MgSnN2 (space group Pna21) was studied in hybrid DFT (HSE06), where its lattice thermal conductivity in its best direction at 300 K by the Boltzmann equation in HSE06 equals 48.97 W/(m K).

Within DFT (r2SCAN), the (211) surface of antiperovskite PbNd3N is found to have a work function of 2.6 eV.